am-InGaZnO4, O atom (neighbours Ga at 1.85 Å (which has 4 O), Zn at 1.89 Å (3 O), Zn at 1.97 Å (4 O); 2.65 Å from the defect) at interstitial H (charge 0; as H on metal; nearest metals Zn at 1.7 Å, Zn at 1.7 Å, Ga at 3.1 Å, Ga at 3.2 Å and Zn at 3.4 Å) by DFT-r2SCAN (remark: a learned potential made the glass; the structure isn't a minimum in HSE06; this form is never the stable one in HSE06) → net s spin on the atom (in its PAW sphere) 0.001 electrons, net p spin on the atom (in its PAW sphere) 0.078 electrons